Compound; Space group; Theory; Result
Ag4CaP2; R-3m, rhombohedral; HSE06 hybrid DFT; E_form -0.30 eV/atom
Ni6Ga4AlTl; I4/mmm, tetragonal; HSE06 hybrid DFT; computed band-gap energy 0.00 eV